Task: estimate the r²SCAN+rVV10 result for a V_{Cd}⁰ center in Cd1 Mg2 Se2 Te1 in Cmc2_1, no. 36.
Answer: change in net spin moment caused by a single vacancy 0.00 μ_B